With r2SCAN, we obtain for a defect pair of substitutional fluorine on the oxygen site and substitutional nitrogen on the oxygen site in B4 ZnO (charge 0, Cs symmetry, local vibrational mode: the highest of 4, mainly a stretch of Zn-N) (remark: its lab check passed, but had no case like this) a harmonic vibrational frequency of 690 1/cm, a harmonic wavenumber for a supercell of 72 lattice sites with single-k-point sampling of 688 1/cm and a localised-mode wavenumber in the harmonic approximation for ¹⁵N rather than ¹⁴N on the defect's N site of 670 1/cm.
With r²SCAN+rVV10, we obtain for an S atom (in C2H5S; bonded to C, and to 2 Zr of the surface) of the adsorbed product of the step OH* + EtSH → SEt* + H2O on hydroxylated monoclinic ZrO2(-111), with 4.5 bridging OH per nm² (coverage 0.75 per nm²) (remark: the product may have lower forms) a d_S-C of 1.83 Å, a shortest S(adsorbate)–Zr(surface) bond length of 2.67 Å, a longest S–Zr bond length to the surface of 2.81 Å and a Δz above the uppermost heavy atom of the adsorbate-free surface of 0.6 Å.
Calculations on the reaction [C5H13O2Si]* + Hf(OtBu)4 → OtBu* + [C5H13O2Si]Hf(OtBu)3* (Hf(OtBu)4 = tetrakis(tert-butoxo)hafnium) at a full inhibitor layer of trimethoxy(propyl)silane (bound by Si(nPr)(OMe)3 → SiC5H13O2* + CH2O* + ½ H2; 2.0 per nm²) on W (110), bare (1.48 nm² cell, gas at 10 Pa) with transition-state theory on r²SCAN+rVV10 (remark: not checked against measurements; from a constrained structure, not a true saddle; the final products' energy is unknown; with estimated vibrations) yield a log10 of the net rate per site in s⁻¹ at 150 °C, for this reaction in the absence of competing ones of -58.6, a log10 of the net rate per site in s⁻¹ at 250 °C, for this reaction in the absence of competing ones of -48.8 and a log10 of the net rate per site in s⁻¹ at 350 °C, for this reaction in the absence of competing ones of -42.1.
Calculations on gaseous PtMe3(OH) (name: hydroxotrimethylplatinum) with ωB97M-V without VV10//ωB97X-D3(BJ) (remark: not checked against measurements) yield a rotationally averaged electronic polarisability in the static limit of 12.7 Å^3.
Calculations on the gas-phase reaction AlH2(NH2) → AlH(NH2) + H with PBE0-D3(BJ) (remark: not checked against measurements) yield a reaction enthalpy for bond cleavage at 298 K of 338.7 kJ/mol and an entropy of reaction at 298 K and 1 bar of 121 J/(mol K).
Calculations on the aqueous reaction HF + SiH2F(GeH3) → SiH2F2 + GeH4 (undissociated molecules at 1 mol/L in pure water, no explicit solvent) with r²SCAN-D4/SMD//B3LYP-D4 (remark: checked against only a few measurements; the continuum hydrates HF too weakly) yield a reaction Gibbs energy Δ_rG at 25 °C of -129.2 kJ/mol.
Calculations on a single Ru adatom on the Ta(110) surface whose outermost layer is one-quarter W with transition-state theory on RPBE with r²SCAN+rVV10's prefactor (remark: not checked against measurements; the added element's arrangement is assumed) yield an adatom hop rate per path along the easy diffusion direction at 25 °C of 7.3e-05 s⁻¹, an adatom hop rate per path along the easy diffusion direction at 100 °C of 0.15 s⁻¹, an adatom hop rate per path along the easy diffusion direction at 250 °C of 840 s⁻¹ and an adatom hop rate per path along the easy diffusion direction at 400 °C of 100000 s⁻¹.
With PBE0-D3(BJ)//ωB97X-D3(BJ), we obtain for the gas-phase reaction HfCl4 + HOSiH2OSiH2OH → Hf(OSiH2OSiH2OH)Cl3 + HCl (path: direct proton transfer from the second OH; second reactant: a molecular model of a pair of neighbouring silanols; surface modeled: silica) (remark: not checked against measurements; the saddle lies below the separated products) a ΔH‡(298 K) relative to separated reactants on the singlet surface of -62.2 kJ/mol.
Calculations on intact adsorbed EtSH on clean C54 TiSi2(001) surface (coverage 0.64 per nm²) with r²SCAN on r²SCAN+rVV10 geometries (remark: the thin slab distorts; the surface is metastable, as it has a lower form) yield a Φ_(surface+adsorbate) of 3.32 eV.
Calculations on tetragonal (P42/nmc) Hf0.5Zr0.5O2 with Ga on 6.25% of the cation sites and compensating vacancies on 1.56% of the O sites (clamped to the polar phase's (001) plane at -2% biaxial strain, in its own lowest orientation, one quasi-random Hf15Zr15Ga2O63 cell) with r²SCAN+rVV10 (remark: the tetragonal cell is distorted, and is tetragonal only on average) yield an effective coordination of O atoms of 3.2 and a mean bond length around O of 2.108 Å.
With optB88-vdW//r²SCAN+rVV10, we obtain for the reaction [C4H9O3P]H* + Ru(EtCp)2 → [C4H9O3P]Ru(EtCp)* + EtCpH (Ru(EtCp)2 = bis(ethylcyclopentadienyl)ruthenium) at a full inhibitor layer of butylphosphonic acid (bound by BuPO3H2 + OH* → PC4H10O3* + H2O; 5.4 per nm²) on a-Al2O3 with a surface OH coverage of 7.2 per nm² (1.11 nm² cell) (remark: not checked against measurements; one patch of a glass that a learned potential made; the reference layer relaxed to a lower form; the slab has a lower form) a reaction energy to the adsorbed products, relative to the separated reactants of 1.80 eV.
With r²SCAN with HSE06 band edges, we obtain for substitutional yttrium on the germanium site in zinc-blende Ge0.5Si0.5 (remark: this method missed its lab check) a maximum stable charge state, q_max of 1 e and a q_min (lowest stable charge state) of -1 e.